First-principles data

Formula  Symmetry  Theory  Magnetic moment [μ_B/atom]
Li2FeP2O7  P21  r2SCAN+U  0.00